{"formula": "WMoIrAl", "sg": "F-43m", "xc": "MACE-MPA-0 (machine-learned potential)", "enthalpy of formation [eV per atom]": -0.25}
{"formula": "Nb₃Co₂Ga₃", "sg": "P6̄2m", "xc": "PET-OMat-S (machine-learned potential)", "Hill shear modulus [GPa]": 50.54, "Young's modulus E in the Hill approximation [GPa]": 136.8, "C11 [GPa]": 227.3, "C12 [GPa]": 93.77, "C13 [GPa]": 145.7, "C33 [GPa]": 173.3}
{"formula": "HgGaAlTe₂Se₂", "sg": "C2", "xc": "hybrid DFT (HSE06)", "calculated bandgap [eV]": 1.82}
{"formula": "Y₃Fe₂In", "sg": "P4/mmm", "xc": "DFT (LDA)", "mean density of states in a window of roughly ±0.2 eV centred on E_F [states/eV per atom]": 1.427, "spin polarisation near the Fermi level [%]": -57.76, "maximum local spin moment [μ_B]": 1.497}
{"formula": "ZrSn2S3Se3", "sg": "P3m1", "xc": "r2SCAN+D3(BJ)", "enthalpy of formation [eV per atom]": -0.91}
{"formula": "V2Au", "sg": "C2/m", "case": "-2.4% uniaxial strain along [001]", "xc": "DFT-PBEsol", "remark": "without LO-TO splitting", "highest Γ-point phonon frequency [cm-1]": 313}
{"formula": "MnCuAl", "sg": "P4/nmm", "xc": "SevenNet-0 (machine-learned potential)", "C44 [GPa]": 96.34, "Poisson's ratio (Hill)": 0.333, "aggregate compressional wave velocity V_P [km/s]": 6.353, "speed of sound (shear waves, polycrystal) [km/s]": 3.181, "Debye temperature Θ_D from the average sound velocity [K]": 465.0}
{"formula": "Lu4Pd3PtBi4", "sg": "P-43m", "xc": "DFT (r2SCAN)", "cell volume per atom [Å³ per atom]": 24.1}
{"formula": "Ac4Se3STe2", "sg": "Cm", "case": "+1% uniaxial strain along [010], other dimensions held", "xc": "DFT (r2SCAN)", "calculated bandgap [eV]": 2.41}
{"formula": "MgLiCuSnS4", "sg": "I-4", "xc": "DFT (r2SCAN)", "remark": "without LO-TO splitting", "highest Γ-point phonon frequency [cm-1]": 382}
{"formula": "Ni₄SnSiO₈", "sg": "F4̄3m", "case": "at 4 GPa", "xc": "TM", "magnetic moment per atom [Bohr magnetons per atom]": 0.57}
{"formula": "Mg3Sc4Cu", "sg": "P4/mmm", "xc": "hybrid DFT (HSE06)", "wavenumber of the lowest-lying optical phonon at the Brillouin zone centre (negative if imaginary) [cm-1]": 67.36}